## bare Ru(0001) surface, reaction Ru(C6H6)(chd) → Ru(chd)* + C6H6* (Ru(C6H6)(chd) = (benzene)(1,3-cyclohexadiene)ruthenium) at a full inhibitor layer of (dimethylamino)trimethylsilane (bound by SiMe3(NMe2) → SiC5H14N* + ½ H2; 1.9 per nm²), 10 Pa gas pressure, 1.57 nm² cell
transition-state theory on optB88-vdW//r2SCAN+rVV10 results
remark: not checked against measurements; from a constrained structure, not a true saddle; the inhibitors move aside, over an unknown barrier; the product can fall back, so it assumes a further step that takes 1 s; the top may be a constrained point on the way into the layer; with estimated vibrations
log10 of the net turnover frequency in s⁻¹ at 150 °C, neglecting competing reactions: -1.8
log10 of the net turnover frequency in s⁻¹ at 250 °C, neglecting competing reactions: -3.7
log10 of the net turnover frequency in s⁻¹ at 350 °C, neglecting competing reactions: -5.4

## methylated amorphous SiO₂ with 2.8 × 10¹⁴ Si-CH₃/cm² and 1.4 × 10¹⁴ OH/cm² (SiOCH model), reaction OH* + FC6H4NH2 → C6H5FN* + H2O, 10 Pa gas pressure, 1.45 nm² cell
transition-state theory on optB88-vdW//r2SCAN+rVV10 results
remark: r2SCAN+rVV10 missed its lab check on sticking probabilities; one patch of a glass that a learned potential made; the slab may have a lower form; with estimated vibrations
log10 of the net turnover frequency in s⁻¹ at 150 °C, neglecting competing reactions: -10.2
log10 of the net turnover frequency in s⁻¹ at 250 °C, neglecting competing reactions: -8.5
log10 of the net turnover frequency in s⁻¹ at 350 °C, neglecting competing reactions: -7.4
log10 of the net turnover frequency in s⁻¹ at 450 °C, neglecting competing reactions: -6.6

## a-Si₃N₄ surface bearing 4.3 NH₂ groups and 4.3 NH groups per nm², reaction N-H* + MoO2(acac)2 → N-MoO2(acac)* + Hacac (MoO2(acac)2 = bis(acetylacetonato)dioxomolybdenum) at a full inhibitor layer of acetylacetone (enol) (bound by Hacac + NH2* → C5H7O2* + NH3; 3.4 per nm²), 10 Pa gas pressure, 1.16 nm² cell
transition-state theory on rev-vdW-DF2//r2SCAN+rVV10 results
remark: not checked against measurements; crowded by its periodic images; from a constrained structure, not a true saddle; its edge-sharing tetrahedra may be unusually reactive; one patch of a glass that a learned potential made; the final products' energy is unknown; the slab has a lower form; with estimated vibrations
log10 of the net turnover frequency in s⁻¹ at 150 °C, neglecting competing reactions: -48.2
log10 of the net turnover frequency in s⁻¹ at 250 °C, neglecting competing reactions: -39.6
log10 of the net turnover frequency in s⁻¹ at 350 °C, neglecting competing reactions: -33.7

## amorphous Al2O3 with 7.2 OH per nm², reaction HBpin → B(pin)* + H* (HBpin = pinacolborane), 1.11 nm² cell, gas at 10 Pa
transition-state theory on ωB97M-V//r2SCAN+rVV10 results
remark: r2SCAN+rVV10 missed its lab check on sticking probabilities; includes a surface proton's move; one patch of a glass that a learned potential made; the product can fall back, so it assumes a further step that takes 1 s; the product is barely a minimum; the slab has a lower form; with estimated vibrations
log10 of the net turnover frequency in s⁻¹ at 150 °C, neglecting competing reactions: -8.9
log10 of the net turnover frequency in s⁻¹ at 250 °C, neglecting competing reactions: -9.1
log10 of the net turnover frequency in s⁻¹ at 350 °C, neglecting competing reactions: -10.0
log10 of the net turnover frequency in s⁻¹ at 450 °C, neglecting competing reactions: -10.7

## bare W(110) surface, reaction [C3H7O]* + HfCp(NMe2)3 → NMe2* + [C3H7O]Hf(C5H5)(NMe2)2 (HfCp(NMe2)3 = (cyclopentadienyl)tris(dimethylamido)hafnium) at a full inhibitor layer of isopropanol (bound by iPrOH → C3H7O* + ½ H2; 4.0 per nm²), 10 Pa gas pressure, 1.48 nm² cell
transition-state theory on r2SCAN+rVV10 results
remark: not checked against measurements; a structure isn't fully relaxed; an inhibitor lifts off the surface, over an unknown barrier; an upper limit; from a constrained structure, not a true saddle; the final products' energy is unknown; the true top may be higher; with estimated vibrations
log10 of the net turnover frequency in s⁻¹ at 150 °C, neglecting competing reactions: -28.4
log10 of the net turnover frequency in s⁻¹ at 250 °C, neglecting competing reactions: -24.4
log10 of the net turnover frequency in s⁻¹ at 350 °C, neglecting competing reactions: -21.6